When monoclinic sodium trivanadate in P21/m is calculated with DFT-r2SCAN, the clamped-ion permittivity ε∞ computed with the r2SCAN functional is 4.17.